First-principles data

[HSE06] Ru3Ti2Nb in P4/mmm: mean density of states in a window of roughly ±0.2 eV centred on EF = 0.268 states/eV per atom, arithmetic mean of the Voigt and Reuss shear moduli = 116.7 GPa, Young's modulus (Voigt–Reuss–Hill average) = 302.9 GPa, single-crystal elastic constant C11 = 440.6 GPa, single-crystal elastic constant C12 = 136.6 GPa, single-crystal elastic constant C13 = 167.5 GPa
[BLYP] Cu2NiRh in Pmm2: atomic volume = 13.0 A^3/atom